r2SCAN predicts that a free-standing 0.27 nm thick (110) film of Ir (Fm-3m) (2-layer slab) (remark: this method missed its lab check on elements' work functions) has a work function of 5.28 eV.

rev-vdW-DF2 gives a C5H4C2H5 adsorbate layer on the nickel (111) surface (lateral cell area: 0.85 nm²) (remark: a forced packing, past saturation) a work function at a coverage of 4.7 per nm² of 3.83 eV and a mean Bader charge per adsorbate at 4.7 per nm² of -0.37 e.

r2SCAN+rVV10 predicts that an Au(100) substrate with a pseudomorphic Zn coating (1 ML coverage) has a work function of 4.20 eV, a d_min between first-ML atoms and substrate Au of 2.67 Å, a Bader charge per atom in the first layer of 0.33 e and a magnitude of the Hirshfeld spin moment per top-layer atom of 0.00 Bohr magnetons.

RPBE on rescaled r2SCAN geometries predicts that a free-standing 0.75 nm diameter [2-1-10] nanowire of TaN (P-6m2) (12-atom Ta6N6 repeat unit) (remark: this method missed its lab check on elements' work functions) has a work function of 4.41 eV.

rev-vdW-DF2 gives an adlayer of acac on Co/Si-terminated CoSi2(110) (1.21 nm² cell, acac: acetylacetonate) a work function at a coverage of 3.3 per nm² of 3.06 eV, a mean Bader charge per adsorbate at 3.3 per nm² of -1.91 e, a work function at a coverage of 4.9 per nm² of 3.88 eV and a mean Bader charge per adsorbate at 4.9 per nm² of -0.83 e.

rev-vdW-DF2 predicts that an adlayer of atomic N on Si-terminated MnP-type RhSi(011) (axes b < a < c) (lateral cell area: 1.58 nm²) (remark: the surface itself rearranges; at best metastable in rev-vdW-DF2; may be far too high, as forms that rebuild the surface were set aside) has a work function at a coverage of 12.6 per nm² of 5.62 eV and a mean Bader charge per adsorbate at 12.6 per nm² of -1.68 e.

r2SCAN+rVV10 gives single Sn atom on freestanding graphene with a divacancy reconstructed into three pentagons and three heptagons (adsorption site, 70-atom periodic sheet) a work function on the side with the atom of 3.83 eV.

r2SCAN+rVV10 predicts that the initially bare (100) surface of TiN after N→O exchange of 1.4 per nm² (A = 0.71 nm² per surface cell) has a work function of 2.71 eV and a ΔΦ relative to the unmodified surface of -0.10 eV.

r2SCAN+rVV10 gives an Al(100) substrate with a pseudomorphic Os coating (3 atomic layers) a work function of 5.14 eV, a d_min between first-ML atoms and substrate Al of 2.60 Å, a magnitude of the Hirshfeld spin moment per top-layer atom of 0.65 Bohr magnetons and a first moment of the top layer's d-projected DOS relative to E_F of -1.42 eV.

rev-vdW-DF2 gives an adlayer of (CH3)3CN on Si-terminated Mo5Si3(110) (1.01 nm² cell) a work function at a coverage of 4.0 per nm² of 3.24 eV and a mean Bader charge per adsorbate at 4.0 per nm² of -1.30 e.

r2SCAN+rVV10 gives initially bare Cu(110), after adsorbing 1.4 O per nm² (0.72 nm² cell) (remark: this method missed its lab check on level shifts) a work function of 4.75 eV and a ΔΦ relative to the unmodified surface of 0.21 eV.

r2SCAN+rVV10 gives pseudomorphic Os on bare TiC(100) (2 monolayers) a work function of 5.15 eV, a d_min between first-ML atoms and substrate C of 2.02 Å, a Bader charge per atom in the first layer of 0.01 e, a magnitude of the Hirshfeld spin moment per top-layer atom of 0.93 Bohr magnetons and a first moment of the top layer's d-projected DOS relative to E_F of -1.49 eV.

r2SCAN+rVV10 gives a single Ni atom on free-standing graphene with a single C vacancy (biaxial tension, 2%) (adsorption site, 71-atom periodic sheet) a work function on the side with the atom of 4.19 eV.

RPBE on rescaled r2SCAN geometries predicts that a free-standing 0.57 nm diameter [010] nanowire of PtSi (Pnma) (6 atoms per repeat, as Pt3Si3) (remark: this method missed its lab check on elements' work functions; run without spin, though it may be magnetic) has a work function of 4.53 eV.

RPBE on rescaled r2SCAN geometries predicts that a free-standing 0.75 nm thick (100) film of RuAl (Pm-3m) (5 atomic layers, both faces Al-terminated, with 5.6 H atoms/nm² adsorbed in an ordered layer on the top face) (remark: this method missed its lab check on elements' work functions) has an electron work function W, mean of the top and bottom sides of 4.17 eV.

RPBE on rescaled r2SCAN geometries gives a free-standing 1.13 nm thick (11-20) film of MoP (P-6m2) (7-layer slab) (remark: this method missed its lab check on elements' work functions) a work function of 4.42 eV.

PBEsol on rescaled r2SCAN geometries gives a free-standing 0.58 nm diameter [100] nanowire of RhAl (Pm-3m) (6 atoms per repeat, as Al3Rh3) (remark: this method missed its lab check on elements' work functions) a work function of 4.11 eV.

rev-vdW-DF2 gives an adlayer of SiH on Co(0001) (0.85 nm² cell) a work function at a coverage of 1.2 per nm² of 5.00 eV, a mean Bader charge per adsorbate at 1.2 per nm² of 0.34 e, a work function at a coverage of 9.4 per nm² of 4.29 eV, a mean Bader charge per adsorbate at 9.4 per nm² of 0.33 e, a work function at a coverage of 11.8 per nm² of 4.27 eV and a mean Bader charge per adsorbate at 11.8 per nm² of 0.27 e.

rev-vdW-DF2 gives an overlayer of Br atoms on HfSi(210) (Si termination, b < c < a) (lateral cell area: 1.07 nm²) a work function at a coverage of 3.7 per nm² of 5.79 eV, a mean Bader charge per adsorbate at 3.7 per nm² of -0.53 e, a work function at a coverage of 5.6 per nm² of 5.61 eV, a mean Bader charge per adsorbate at 5.6 per nm² of -0.53 e, a work function at a coverage of 6.5 per nm² of 5.48 eV and a mean Bader charge per adsorbate at 6.5 per nm² of -0.53 e.

r2SCAN+rVV10 predicts that a full inhibitor layer of trimethylamine (bound by NMe3 → C3H8N* + ½ H2) on bare Mo(110) (1.54 nm² cell, 3.3 molecules per nm²) (remark: its electronic state is in doubt) has a work function of 2.33 eV.

rev-vdW-DF2 gives an adlayer of dmpd on Ru(10-11) (1.59 nm² cell, dmpd: 2,4-dimethylpentadienyl) a work function at a coverage of 0.6 per nm² of 4.44 eV, a mean Bader charge per adsorbate at 0.6 per nm² of -0.59 e, a work function at a coverage of 1.3 per nm² of 3.89 eV, a mean Bader charge per adsorbate at 1.3 per nm² of -0.66 e, a work function at a coverage of 1.9 per nm² of 3.52 eV and a mean Bader charge per adsorbate at 1.9 per nm² of -0.72 e.

r2SCAN+rVV10 gives pseudomorphic Ta on clean ZrN(100) (1 ML coverage) a work function of 4.30 eV, a d_min between first-ML atoms and substrate N of 2.06 Å, a Bader charge per atom in the first layer of 0.13 e, a magnitude of the Hirshfeld spin moment per top-layer atom of 0.47 Bohr magnetons and a first moment of the top layer's d-projected DOS relative to E_F of 0.78 eV.

rev-vdW-DF2 predicts that an adlayer of atomic F on Si-terminated C54-TiSi2(111) (1.36 nm² cell) (remark: the surface itself rearranges; may be far too high, as forms that rebuild the surface were set aside) has a work function at a coverage of 15.4 per nm² of 6.30 eV, a mean Bader charge per adsorbate at 15.4 per nm² of -0.84 e, a work function at a coverage of 17.6 per nm² of 6.25 eV and a mean Bader charge per adsorbate at 17.6 per nm² of -0.82 e.

PBEsol on rescaled r2SCAN geometries gives a free-standing 0.47 nm diameter [110] nanowire of Al3Sc (Pm-3m) (6-atom Al4Sc2 repeat unit) (remark: this method missed its lab check on elements' work functions) a work function of 3.72 eV.

r2SCAN+rVV10 predicts that pseudomorphic Zn on Al(110) (2 monolayers) has a work function of 4.34 eV, a d_min between first-ML atoms and substrate Al of 2.90 Å and a magnitude of the Hirshfeld spin moment per top-layer atom of 0.00 Bohr magnetons.

rev-vdW-DF2 gives an atomic nitrogen overlayer on ZrSi2(021) (Si termination, c < a < b) (lateral cell area: 0.92 nm²) (remark: the surface itself rearranges; lies above a mixture of thinner and denser layers in rev-vdW-DF2) a work function at a coverage of 16.4 per nm² of 5.20 eV and a mean Bader charge per adsorbate at 16.4 per nm² of -2.05 e.

rev-vdW-DF2 predicts that an adlayer of PF3 on Ni-terminated δ-Ni2Si(100) (axes b < a < c) (1.05 nm² cell) has a work function at a coverage of 3.8 per nm² of 5.49 eV, a mean Bader charge per adsorbate at 3.8 per nm² of 0.00 e, a work function at a coverage of 4.8 per nm² of 5.58 eV, a mean Bader charge per adsorbate at 4.8 per nm² of -0.01 e, a work function at a coverage of 5.7 per nm² of 5.55 eV and a mean Bader charge per adsorbate at 5.7 per nm² of -0.01 e.

rev-vdW-DF2 gives NH2/Pt(111) (lateral cell area: 1.29 nm²) a work function at a coverage of 6.2 per nm² of 3.24 eV, a mean Bader charge per adsorbate at 6.2 per nm² of -0.22 e, a work function at a coverage of 9.3 per nm² of 3.89 eV, a mean Bader charge per adsorbate at 9.3 per nm² of -0.23 e, a work function at a coverage of 10.9 per nm² of 4.04 eV and a mean Bader charge per adsorbate at 10.9 per nm² of -0.23 e.

r2SCAN+rVV10 predicts that pseudomorphic Au on monolayer MoS2 (2 monolayers) has a work function of 4.96 eV, a d_min between first-ML atoms and substrate S of 2.41 Å, a Bader charge per atom in the first layer of 0.07 e, a magnitude of the Hirshfeld spin moment per top-layer atom of 0.00 Bohr magnetons and a first moment of the top layer's d-projected DOS relative to E_F of -3.52 eV.

r2SCAN+rVV10 gives an Ir(100) substrate with a pseudomorphic Al coating (2 atomic layers) a work function of 4.62 eV, a d_min between first-ML atoms and substrate Ir of 2.59 Å, a Bader charge per atom in the first layer of 1.48 e and a magnitude of the Hirshfeld spin moment per top-layer atom of 0.00 Bohr magnetons.

r2SCAN gives a free-standing 1.01 nm diameter [100] nanowire of W (Im-3m) (16 atoms/cell) (remark: this method missed its lab check on elements' work functions) a work function of 4.14 eV.

r2SCAN+rVV10 gives an Ta(110) substrate with a pseudomorphic Os coating (2 atomic layers) a work function of 5.04 eV, a d_min between first-ML atoms and substrate Ta of 2.67 Å, a Bader charge per atom in the first layer of -0.40 e, a magnitude of the Hirshfeld spin moment per top-layer atom of 0.00 Bohr magnetons and a first moment of the top layer's d-projected DOS relative to E_F of -1.53 eV.